Simulation summary

a mean-field microkinetic model on optB88-vdW//rev-vdW-DF2 (worse than guessing on published processes) predicts that Ti(C6H6)2/AlCl3/H2 thermal ALD of Al3Ti (dosed in that order) on Al-terminated Al3Ti(110) (doses: 10 Pa for 2 s then 100 Pa for 10 s then 100 Pa for 10 s, with 5 s purges) (remark: this model missed its lab check; the model has no sink for the precursor's carbon, so any that stays limits growth; saturation is unsure, as dense layers rebuild the surface; no growth of Al3Ti, with solid TiC favoured; that may be false, as this functional puts deposition too far uphill; not yet steady; the lack of growth may be false, as a ligand can't leave in the model) has a net Al loading per cycle at T = 200 °C of -0.028 atoms/nm² and a net Ti loading per cycle at T = 200 °C of -0.0095 atoms/nm². a mean-field microkinetic model on optB88-vdW//rev-vdW-DF2 (worse than guessing on published processes) gives TaI5/Al(CH3)3/H2 thermal ALD of Al3Ta (dosed in that order) on Al-terminated Al3Ta(110) (doses: 10 Pa for 2 s then 100 Pa for 10 s then 100 Pa for 10 s, with 5 s purges) (remark: this model missed its lab check; growth from the precursor alone may be false; saturation is unsure, as dense layers rebuild the surface; no growth of Al3Ta, with solid TaC favoured; that may be false, as this functional puts deposition too far uphill; not yet steady; the outcome rests on a by-product's vapour pressure, which is very unsure; a gap in growth may be false, as a full layer can jam in the model) a net Al loading per cycle at T = 200 °C of 0.00 atoms/nm² and a net Ta loading per cycle at T = 200 °C of 0.047 atoms/nm². a mean-field microkinetic model on optB88-vdW//rev-vdW-DF2 (worse than guessing on published processes) gives thermal ALD of CuAl2 on Al-terminated θ-CuAl2(001) from Cu(hfac)2, then AlI3, then H2 (doses: 10 Pa for 2 s then 100 Pa for 10 s then 100 Pa for 10 s, with 5 s purges, hfac: hexafluoroacetylacetonate) (remark: this model missed its lab check; the precursor already loosens a ligand as it lands; the model has no sink for the precursor's carbon, so any that stays limits growth; saturation is unsure, as dense layers rebuild the surface; no growth of CuAl2; that may be false, as this functional puts deposition too far uphill; not yet steady) a net Al loading per cycle at T = 400 °C of -0.0066 atoms/nm² and a net Cu loading per cycle at T = 400 °C of 0.00 atoms/nm². a mean-field microkinetic model on r²SCAN+rVV10//rev-vdW-DF2 (worse than guessing on published processes) gives TiAl thermal ALD (TiBr4 → Al(CH3)3) on Al-terminated gamma-TiAl(110) (doses: 10 Pa for 2 s then 100 Pa for 10 s, with 5 s purges) (remark: this model missed its lab check; saturation is unsure, as dense layers rebuild the surface; the slab's lower magnetic state isn't used; no growth of TiAl, with solid TiC favoured; that may be false, as this functional puts deposition too far uphill; not yet steady; the outcome rests on a by-product's vapour pressure, which is very unsure) a net Al loading per cycle at T = 200 °C of 0.011 atoms/nm² and a net Ti loading per cycle at T = 200 °C of 0.0068 atoms/nm². a mean-field microkinetic model on RPBE//rev-vdW-DF2 (worse than guessing on published processes) gives thermal atomic layer deposition of CoAl from sequential pulses of cyclopentadienylcobalt dicarbonyl and Al(C2H5)3 on the Al/Co-terminated CoAl(110) surface (doses: 10 Pa for 2 s then 100 Pa for 10 s, with 5 s purges) (remark: this model missed its lab check; the model has no sink for the precursor's carbon, so any that stays limits growth; no growth of CoAl, with solid C favoured; that may be false, as this functional puts deposition too far uphill) a net Al loading per cycle at T = 400 °C of 0.00 atoms/nm² and a net Co loading per cycle at T = 400 °C of 0.00 atoms/nm². a mean-field microkinetic model on optB88-vdW//rev-vdW-DF2 (worse than guessing on published processes) predicts that thermal ALD of Al3Sc on Al/Sc-terminated Al3Sc(111) from Sc(acac)3, then AlH3(N(CH3)3) (doses: 10 Pa for 2 s then 100 Pa for 10 s, with 5 s purges, acac: acetylacetonate) (remark: this model missed its lab check; the model has no sink for the precursor's carbon, so any that stays limits growth; saturation is unsure, as dense layers rebuild the surface; the cycles deposit an excess of the co-reactant's metal, with solid AlN favoured; the co-reactant alone keeps depositing its own metal) has a net Al loading per cycle at T = 400 °C of 40000 atoms/nm² and a net Sc loading per cycle at T = 400 °C of 0.013 atoms/nm².